| Compound | Case | Theory | Remark | Result |
|---|---|---|---|---|
| amorphous SiO2 with 4.1 OH per nm² | TiI4 adsorbed on a full inhibitor layer of (dimethylamino)trimethylsilane (bound by SiMe3(NMe2) + H* → SiC3H9* + C2H7N; 2.8 per nm²), less one molecule per cell,, 1.45 nm² cell, gas at 10 Pa | transition-state theory on optB88-vdW//r2SCAN+rVV10 | not checked against measurements; one patch of a glass that a learned potential made; the slab has a lower form; with estimated vibrations | log10(equilibrium coverage) of the molecularly adsorbed species at 400 °C, as a fraction of sites and with reactions neglected -8.7 |
| a-Al<sub>2</sub>O<sub>3</sub> with a surface OH coverage of 7.2 per nm² | H2 adsorbed on a full inhibitor layer of butyltrihydroxysilane (bound by Si(nBu)(OH)3 + OH* → SiC4H11O3* + H2O; 3.6 per nm²), 1.11 nm² cell, gas at 10 Pa | transition-state theory on ωB97M-V//r2SCAN+rVV10 | r2SCAN+rVV10 missed its lab check on layers' densities and losses; one patch of a glass that a learned potential made; the slab has a lower form | log10(equilibrium coverage) of the molecularly adsorbed species at 250 °C, as a fraction of sites and with reactions neglected -7.4 |
| bare Mo(110) surface | reaction MoF6 → MoF4* + F* + F* at a full inhibitor layer of ethanol (bound by EtOH → C2H5O* + ½ H2; 5.9 per nm²), 1.54 nm² cell | optB88-vdW//r2SCAN+rVV10 | not checked against measurements; the inhibitors move aside, over an unknown barrier | reaction energy with the products still adsorbed, referenced to the separated reactants -3.21 eV |
| Ru(0001)-(2×2)-O (0.25 ML, hcp sites) | tetrakis(dimethylamido)hafnium adsorbed on a full inhibitor layer of (dimethylamino)trimethylsilane (bound by SiMe3(NMe2) → SiC3H9* + C2H6N*; 1.1 per nm²), 1.76 nm² cell | transition-state theory on r2SCAN+rVV10 | not checked against measurements; with estimated vibrations | Arrhenius desorption activation energy of the intact molecule at 250 °C 0.91 eV; base-10 logarithm of the Arrhenius A factor for non-dissociative desorption in s⁻¹ at 250 °C 19.1; log10 of the rate constant for non-dissociative desorption in s⁻¹ at 150 °C 8.2; log10 of the rate constant for non-dissociative desorption in s⁻¹ at 250 °C 10.3; log10 of the rate constant for non-dissociative desorption in s⁻¹ at 350 °C 11.7 |
| hydroxylated hexagonal La2O3(0001), with 10.0 OH per nm² | reaction Ru(tmm)(CO)3 → RuC7H6O3* (in which the surface's O-H bond parts; Ru(tmm)(CO)3 = tricarbonyl(trimethylenemethane)ruthenium) at a full inhibitor layer of aniline (bound by aniline + OH* → C6H6N* + H2O; 3.3 per nm²), 1.20 nm² cell | r2SCAN+rVV10 | the inhibitors move aside, over an unknown barrier; the slab has a lower form; the surface has many forms, and lower ones may exist | net Bader charge of the reacting O atom at the TS -1.17 e; net Bader charge of the reacting H atom at the TS 0.58 e; net Bader charge of the reacting C atom at the TS 1.05 e |
| clean distorted cubic-phase TaN(100) | reaction Ta(NMe2)5 → Ta(NMe2)4* + NMe2* (Ta(NMe2)5 = pentakis(dimethylamido)tantalum) at a full inhibitor layer of acetic acid (bound by AcOH → C2H3O2* + ½ H2; 5.2 per nm²), less one molecule per cell,, 1.54 nm² cell, gas at 10 Pa | transition-state theory on r2SCAN+rVV10 | not checked against measurements; from a constrained structure, not a true saddle; the ideal slab's distortion is peculiar to this cell; with estimated vibrations | Arrhenius parameter E<sub>a</sub> for the rate constant from the adsorbed state at 250 °C 1.61 eV; log10(A / s⁻¹) for the reaction from the adsorbed state at 250 °C 10.2; log10 of the rate constant from the adsorbed state in s⁻¹ at 250 °C -5.3; log10 of the one-way (forward) rate per site in s⁻¹ at 250 °C, with no reverse reaction -10.3 |
| bare Co(0001) surface | reaction [C5H7O2]* + CoCp(CO)2 → [C5H7O2]Co(C5H5)(CO)* + CO (CoCp(CO)2 = dicarbonyl(cyclopentadienyl)cobalt) at a full inhibitor layer of acetylacetone (enol) (bound by Hacac → C5H7O2* + ½ H2; 2.7 per nm²), less one molecule per cell,, 1.47 nm² cell, gas at 10 Pa | transition-state theory on r2SCAN+rVV10 | not checked against measurements; from a constrained structure, not a true saddle; with estimated vibrations | log10(A / s⁻¹) for the reaction from the adsorbed state at 250 °C 13.1; log10 of the rate constant from the adsorbed state in s⁻¹ at 250 °C 3.7 |
| a-HfO<sub>2</sub> with a surface OH coverage of 6.7 per nm² | reaction O-H* + Hf(NMe2)4 → O-Hf(NMe2)3* + HNMe2 (Hf(NMe2)4 = tetrakis(dimethylamido)hafnium) at a full inhibitor layer of p-toluidine (bound by toluidine + OH* → C7H8N* + H2O; 4.2 per nm²), less one molecule per cell,, 1.19 nm² cell, gas at 10 Pa | transition-state theory on rev-vdW-DF2//r2SCAN+rVV10 | not checked against measurements; from a constrained structure, not a true saddle; one patch of a glass that a learned potential made; with estimated vibrations | log10(r<sub>net</sub> / s⁻¹) per site at 150 °C, competing reactions neglected -33.4; log10(r<sub>net</sub> / s⁻¹) per site at 250 °C, competing reactions neglected -28.0; log10(r<sub>net</sub> / s⁻¹) per site at 350 °C, competing reactions neglected -24.4 |
| Si(100)-(2×1), with one H on each dimer atom, carrying the product of Si-H* + Ru(dmpd)2 → Si-Ru(dmpd)* + Hdmpd (with further changes of bonds) | reaction RuH(dmpd)* + H2 → RuH2* + Hdmpd, 1.18 nm² cell, gas at 10 Pa | transition-state theory on rev-vdW-DF2//r2SCAN+rVV10 | not checked against measurements; a higher saddle may lie on the way; includes a rearrangement of the surface; other bonds change too; the precursor's own reaction is doubtful | Arrhenius parameter E<sub>a</sub> for the rate constant from the adsorbed state at 250 °C 0.97 eV; log10 of the rate constant from the adsorbed state in s⁻¹ at 250 °C 5.4; log10 of the one-way (forward) rate per site in s⁻¹ at 250 °C, with no reverse reaction -5.2 |
| bare TiN(100) | reaction [C4H9S]* + AlH3(NMe3) → H* + [C4H9S]AlH2(NMe3) (AlH3(NMe3) = trihydrido(trimethylamine)aluminium) at a full inhibitor layer of butanethiol (bound by BuSH → C4H9S* + ½ H2; 5.6 per nm²), 1.78 nm² cell | rev-vdW-DF2//r2SCAN+rVV10 | not checked against measurements; other bonds change too; the reference layer relaxed to a lower form | reaction energy with the products still adsorbed, referenced to the separated reactants 1.09 eV; ΔE<sub>r</sub> for non-interacting reactants going to non-interacting products 0.83 eV |
| a-WO<sub>3</sub> surface (4.1 OH nm⁻²) representing the native oxide of tungsten | H2O adsorbed on a full inhibitor layer of 3-hexyne (bound by hexyne + H* → C6H11*; 2.7 per nm²), 1.46 nm² cell | r2SCAN+rVV10 | one patch of a glass that a learned potential made | closest approach of the molecule's H to any surface O atom 1.85 Å; adsorbate net charge from Bader analysis -0.02 e |
| amorphous RuO<sub>2</sub> film on Ru(0001) bearing 3.8 OH/nm² (model of the native oxide on Ru) | reaction HfCp(OMe)3 → Hf(C5H5)(OMe)2* + OMe* (HfCp(OMe)3 = (cyclopentadienyl)trimethoxohafnium), 1.57 nm² cell | optB88-vdW//r2SCAN+rVV10 | r2SCAN+rVV10 missed its lab check on barriers; its electronic state is in doubt; one patch of a glass that a learned potential made; the saddle may be that of another motion | transition-state energy relative to the separated reactants -0.77 eV |